r2SCAN+rVV10 run on K2Cd2OSe2 (space group C2/m, No. 12) finished: rms displacement along one axis at 298 K (K) = 0.145 Å, rms displacement along one axis at 298 K (Cd) = 0.126 Å, rms displacement along one axis at 298 K (O) = 0.144 Å, rms displacement along one axis at 298 K (Se) = 0.123 Å